{"compound": "W₃S₄Se₂", "space_group": "Cm, monoclinic", "method": "rev-vdW-DF2", "lattice constant a [Å]": 12.78, "lattice constant b [Å]": 3.217, "lattice constant c [Å]": 9.765}